DFT results

AgZnGaAl2 (space group P21/m, No. 11) was studied in r2SCAN, where its dNN(Zn–Ga) equals 2.60 Å, its dNN(Ag–Al) equals 2.68 Å and its dNN(Zn–Al) equals 2.68 Å.